First-principles data

Ba2SrHfTi2O9 [P3m1] was studied in HSEsol (remark: doubtful: it includes the strain energy of another functional's geometry), where its energy of mixing from Ba3HfTi2O9 and Sr3HfTi2O9 in the P-3m1 structure equals 3.756 meV/atom.